Simulation summary

formula & symmetry & method & remark & mean electron effective mass [m_e] \\
\hline
Au2CdSiSeTe3 & P1 & PBEsol & - & 0.32 \\
monoclinic BaCa$_{5}$O$_{6}$ & C2/m & PBEsol & doubtful & 0.54 \\